DFT results

At the r2SCAN-D4//ωB97X-D3(BJ) level, the gas-phase dissociative electron attachment e⁻ + 1,3-C4H6 → CH2CHCCH2⁻ + H (parent molecule: 1,3-butadiene) (remark: not checked against measurements) shows a thermochemical threshold at 0 K of 3.43 eV.

At the DD-r2SCAN level, interstitial H paired with O at the N position in wurtzite AlN (lowest-energy configuration for each charge state) (remark: not checked against measurements) shows a V<sub>rel</sub> (q = 0) of 2.2 Å³, a dE_f/dε for biaxial strain in the (001) plane, tension positive, q = 0 of 1 meV/% and a strain derivative of the defect formation energy under uniaxial tension along [100], charge state 0 of 0 meV/%.

At the RPBE//rev-vdW-DF2 level, the reaction AlH(CH3)2* → AlH(CH3)* + CH3* on Al/Ni-terminated NiAl(110) precovered with 8.5 CO per nm² (surface cell area 0.94 nm²) (remark: any barrier to entering the layer is left out) shows an apparent activation energy relative to the gas-phase reactant of 1.31 eV.

At the r2SCAN with HSE06 band edges level, interstitial Ni in wurtzite GaN (chemical potentials referenced to the elemental phases) (remark: a lower state may be missing; not checked against measurements) shows a defect formation energy at mid-gap of 4.24 eV and a most stable charge state with the Fermi level at midgap of 1 e.